Crystal; Space group; System; Method; Remark; Result
Pb5Sn3S8; Pmm2, orthorhombic; neutral sulfur vacancy defect (site 2 of 6), 32-atom cell; DFT-r2SCAN; -; average outward displacement of the defect's nearest neighbors -0.122 Å
YPtAl (010); Pnma, orthorhombic; 4.4 Å film; vdW-DF2; -; electronic density of states near the Fermi level (within about 0.2 eV) 0.789 states/eV per atom
PuRh3 (111); Pm-3m, cubic; 4.5 Å film; rev-vdW-DF2; -; work function φ 4.20 eV
FeNi5 (010); Cmmm, orthorhombic; 10.4 Å film; DFT (LDA); -; "electronic density of states near the Fermi level (within about 0.2 eV) 1.042 states/eV per atom; largest local magnetic moment (spin contribution) 2.739 Bohr magnetons"
Cs3KAg2As2; Pm, monoclinic; -; DFT-r2SCAN; -; K_0 19 GPa
CaCo2SiGe; I4mm, tetragonal; neutral calcium vacancy defect, 25-atom cell; DFT-r2SCAN; -; electronic density of states near the Fermi level (within about 0.4 eV) 0.478 states/eV per atom
La2NiZnO6; C2/m, monoclinic; neutral interstitial hydrogen atom, 40-atom cell; vdW-DF-C09; -; "net spin magnetization integrated over the cell 0.999 Bohr magnetons; largest local magnetic moment (spin contribution) 0.552 Bohr magnetons"
TiCo2Al2 (11-20); R3m, rhombohedral; 8.2 Å film; mBEEF; doubtful: it includes the strain energy of another functional's geometry; surface energy per unit area 1.48 J/m2
Co2PtNi8 (001); C2/m, monoclinic; 10.7 Å film; DFT-PBEsol; -; net magnetization 0.84 μ_B/atom
LaPdCd; P31m, trigonal; gold incorporated on the palladium sublattice (next to 3 Cd and 6 La), 1 in 9; r²SCAN+SOC; doubtful: it includes the strain energy of another functional's geometry; ΔE_sub -0.10 eV
ordered Sn0.5Ge0.5; P63mc, hexagonal; -; DFT-r2SCAN; -; E_form 0.05 eV atom⁻¹
Mg3Pt2Sn2; P63/mmc, hexagonal; copper incorporated on the magnesium sublattice (11-fold site), 1 in 18; PET-MAD-S 1.6 (machine-learned potential); -; ΔE_sub 0.52 eV
YbNi2Ge2; I4/mmm, tetragonal; neutral interstitial boron atom, 25-atom cell; MS-B86bl; -; electronic density of states near the Fermi level (within about 0.4 eV) 0.579 states/eV per atom
MgAl2Se4; R-3m, rhombohedral; -; MACE-MPA-0+D3(BJ) (machine-learned potential); -; volume 23.7 A^3/atom
MnRhCoGa (110); F-43m, cubic; 8.2 Å film; DFT-HSE06; doubtful: it includes the strain energy of another functional's geometry; surface energy per unit area 1.64 J/m2
Hf2PdSi2; C2/m, monoclinic; -; DFT-r2SCAN; -; electronic density of states near the Fermi level (within about 0.4 eV) 0.382 states/eV per atom
wolframite indium orthoniobate (010); -; 5.8 Å film; PBEsol+DMFT; -; "largest lasting magnetic moment of any d shell in the paramagnetic regime 0.000 Bohr magnetons; maximum instantaneous local moment of a d shell 1.366 Bohr magnetons"
Ti2VMo5; I4/mmm, tetragonal; neutral titanium on the molybdenum site (next to 8 Mo), 32-atom cell; r²SCAN+D3(BJ)-ATM; -; electronic density of states near the Fermi level (within about 0.4 eV) 1.090 states/eV per atom
Ir2Rh; -; slab model of the (001) surface, about 11 Å thick, with Ag for the outermost Rh; v2-sregTM; -; electronic density of states near the Fermi level (within about 0.2 eV) 1.282 states/eV per atom
Lu2ZnO4; C2/m; Mg substituting for Lu (site 2 of 2), 1 in 8; DFT-HSE06; -; "computed largest energy gap near the Fermi level 3.791 eV; computed E_LUMO − E_HOMO 0.324 eV; net spin magnetization integrated over the cell 1 Bohr magnetons; largest local magnetic moment (spin contribution) 0.421 Bohr magnetons"
ordered Cs0.75Na0.25Te; Immm, orthorhombic; -; SCAN+rVV10; doubtful: it includes the strain energy of another functional's geometry; E_form -0.93 eV atom⁻¹
BaNi2Si; Pmmn, orthorhombic; -; MACE-MPA-0 (machine-learned potential); -; "Voigt–Reuss–Hill shear modulus 22.00 GPa; isotropic Young's modulus in the Voigt–Reuss–Hill (VRH) scheme 59.25 GPa; ν (Hill average) 0.347; v_L (polycrystal) 4.037 km s⁻¹; transverse elastic wave velocity in the polycrystal 1.955 km s⁻¹; Θ_D (elastic) 239.4 K"
TiW2 (001); I4/mmm, tetragonal; 19.0 Å film; DFT-PBEsol; -; surface energy per unit area 4.56 J/m2
EuGe2-type barium silicide; -; neutral interstitial potassium atom, 54-atom cell, Si-rich; r²SCAN+rVV10; doubtful: the cells may differ in a second way, such as a distortion that only some of them made, so their differences needn't come from the stated change; ΔE_f 3.07 eV